First-principles data

[r²SCAN] K₂Al₂S₃Te (space group C2, #5): mean atomic volume = 28 Å³/atom
[r²SCAN] GaAl₄P₂As₃ (space group R3m, #160): mean atomic volume = 22 Å³/atom